Computed values

With r²SCAN ΔSCF on r²SCAN+rVV10 geometries, we obtain for a Hf atom (bonded to 10 C and 2 Cl) of intact adsorbed HfCp2Cl2 on bare (100) face of TiN (adsorption density 0.86 nm⁻²) (remark: not checked against measurements; less sure for a transition metal in a compound) an initial-state part of the Hf 4f7/2 shift (relative to Hf bonded to 2 Cl and 10 C in gaseous HfCp2Cl2, after adding the adsorbate-free surface's work function) of -0.54 eV.